DFT results

formula  symmetry  method  result
InGa3Al2Sb6  Pmm2  DFT (PBEsol)  formation energy -0.10 eV per atom
KInS2  R-3m  WC  calculated smallest direct gap 2.120 eV